Simulation summary

With r2SCAN+rVV10, we obtain for trigonal Ag2 Fr1 Po2 Rb1 in P-3m1, no. 164 a field gradient Vzz (Fr) of -14.4 ×10²¹ V/m², a field gradient's asymmetry (Fr) of 0.00, a field gradient Vzz (Rb) of -1.02 ×10²¹ V/m², a field gradient's asymmetry (Rb) of 0.00, a quadrupole coupling size (Rb) of 3.29 MHz and a highest NQR line (Rb) of 1.64 MHz.
Calculations on monoclinic Ac1 Li2 Te4 Y1 in P2/m, no. 10 with r2SCAN+rVV10 yield a field gradient Vzz (Y) of -0.98 ×10²¹ V/m², a field gradient's asymmetry (Y) of 0.51, a field gradient Vzz (Ac) of -3.78 ×10²¹ V/m² and a field gradient's asymmetry (Ac) of 0.86.